DFT results

When MnIr2 (Cmcm) is calculated with r2SCAN, the formation energy is -0.23 eV per atom. We ran r2SCAN on Mg3Ag7Hg2 (C2/m) and found that its formation energy is -0.12 eV per atom.